First-principles data

[PBEsol] KLiNb₂O₆ (space group C2), under biaxial strain of +2.4% in the (001) plane, other dimensions fixed: ΔE vs. the undeformed cell = 10.20 meV/atom, ⟨σ_∥⟩ (tension positive) = 5.042 GPa
[PET-OMat-S (machine-learned potential)] In3GaAl2N6 (space group P3m1), +1.5% biaxial strain in the (10-10) plane: ΔE vs. the undeformed cell = 5.326 meV/atom, ⟨σ_∥⟩ (tension positive) = 4.136 GPa